First-principles data

a-InGaZnO$_{4}$ at a low density of 5.53 g/cm³, O atom (bonded to 1 Ga and 3 Zn; 3.66 Å from the defect) at an O vacancy holding two H (charge 0; as two H on metals; the missing O was bonded to 1 Ga and 2 Zn; nearest metals Zn at 1.7 Å, Ga at 2.2 Å, Zn at 2.6 Å, Zn at 3.3 Å and Ga at 3.7 Å); DFT (r2SCAN) (remark: not checked against measurements; a learned potential made the glass; includes a lasting rearrangement of the glass; with the core hole its sign may differ); initial-state contribution to the O 1s binding energy shift from the average over O atoms in the defect-free film: 0.44 eV; O 1s binding energy shift in the initial-state approximation, relative to the same atom without the defect: -0.06 eV